Computed values

CuAl2-type In₂Cu, [001], [100] shear strain component = +4.5% by DFT-r2SCAN => density of states N(E) averaged over approximately E_F ± 0.2 eV 0.351 states/eV per atom, elastic strain energy 2.365 meV atom⁻¹, shear component of the stress tensor 1.053 GPa
SrAgBi (#109), at a pressure of 2 GPa by DFT-HSE06 => density of states N(E) averaged over approximately E_F ± 0.2 eV 0.120 states/eV per atom
Ba₂SrCaCu (#123) by DFT-HSE06 => density of states N(E) averaged over approximately E_F ± 0.2 eV 0.907 states/eV per atom
MoRu₂ (#187) by DFT-r2SCAN => density of states N(E) averaged over approximately E_F ± 0.2 eV 0.899 states/eV per atom, Drude ħω_p (rms average over x, y and z) 6.761 eV, ab-plane unscreened plasma frequency 7.173 eV, Drude plasma frequency for light polarized along c 5.849 eV, directionally averaged resistivity–mean free path product 6.087 10⁻¹⁶ Ω m², in-plane ρ_0 × λ (⊥ c) 5.325 10⁻¹⁶ Ω m²
Ge₇C (#38) by r2SCAN+D3(BJ) => density of states N(E) averaged over approximately E_F ± 0.2 eV 0.095 states/eV per atom
La₄PAsBiSb (#10) by DFT-HSE06 => density of states N(E) averaged over approximately E_F ± 0.2 eV 0.071 states/eV per atom, modulus of rigidity (Hill average) 37.93 GPa, Young's modulus E in the Hill approximation 94.67 GPa, ν_H 0.248, polycrystalline longitudinal sound velocity 4.186 km/s, speed of sound (shear waves, polycrystal) 2.424 km/s
SrCaCl₂ (#166) by DFT (LDA) => density of states N(E) averaged over approximately E_F ± 0.2 eV 0.319 states/eV per atom, average electron speed at the Fermi level 2.736 10⁵ m/s, modulus of rigidity (Hill average) 5.52 GPa, Young's modulus E in the Hill approximation 15.66 GPa, C11 38.13 GPa, C12 22.52 GPa
MoGeSi (#107) by DFT-r2SCAN => density of states N(E) averaged over approximately E_F ± 0.2 eV 0.083 states/eV per atom, Drude ħω_p (rms average over x, y and z) 2.166 eV, ab-plane unscreened plasma frequency 2.043 eV, Drude plasma frequency for light polarized along c 2.392 eV, directionally averaged resistivity–mean free path product 63.06 10⁻¹⁶ Ω m², in-plane ρ_0 × λ (⊥ c) 67.34 10⁻¹⁶ Ω m²
Ir3Cu (Pmmm) by DFT-HSE06 => density of states N(E) averaged over approximately E_F ± 0.2 eV 0.643 states/eV per atom, average electron speed at the Fermi level 5.282 10⁵ m/s
CdGeBi₂ (#122) by DFT (LDA) => density of states N(E) averaged over approximately E_F ± 0.2 eV 0.132 states/eV per atom
ScTa₃Ag₄ (#107) by HSE12 => density of states N(E) averaged over approximately E_F ± 0.2 eV 0.336 states/eV per atom
HfCuAg (#107) by vdW-DF-C09 => density of states N(E) averaged over approximately E_F ± 0.2 eV 0.581 states/eV per atom, average electron speed at the Fermi level 2.808 10⁵ m/s
quaternary Heusler MnCoNiSn by DFT-PBEsol => density of states N(E) averaged over approximately E_F ± 0.2 eV 0.870 states/eV per atom, average electron speed at the Fermi level 3.218 10⁵ m/s, spin polarization near the Fermi level -46.21 %, maximum site-projected spin moment 3.399 μ_B
CdSiN2 (R-3m), on the lattice of CdCN2 by WC => density of states N(E) averaged over approximately E_F ± 0.2 eV 0.172 states/eV per atom, average electron speed at the Fermi level 3.029 10⁵ m/s
Ta₃Nb₂ (#166), same cell size and shape as Ta₃Mo₂ by DFT-PBEsol => density of states N(E) averaged over approximately E_F ± 0.2 eV 1.243 states/eV per atom
B2 TiIr by DFT-r2SCAN => density of states N(E) averaged over approximately E_F ± 0.2 eV 1.655 states/eV per atom, ΔE relative to Cmmm 125.6 meV atom⁻¹